{"formula": "cobalt metal", "sg": "P63/mmc, No. 194", "case": "step along the [1-210] direction, of the type produced by an offcut toward (10-10), on the (10-11)-oriented surface, unreconstructed, terrace ending in a close pair of planes, one layer high, from the vicinal (30-32) surface with terraces 12.5 Å wide, lowest-energy edge termination in PBEsol, whose least coordinated atom is Co with 8 neighbours, mean over the Co atoms with 9 neighbours within 2.92 Å", "xc": "GGA-PBEsol", "z − z_bulk (z along the outward normal of the vicinal surface) [Å]": -0.01, "mean signed deviation of bond lengths from their bulk values [%]": -0.4, "centroid of the occupied d-projected DOS with respect to EF [eV]": -2.04, "local magnetic moment [Bohr magnetons]": 1.71}